Computed values

Sr2HfZrN4 (space group C2/m) by PET-OMAD-S (machine-learned potential) -> ΔEf -1.5 eV per atom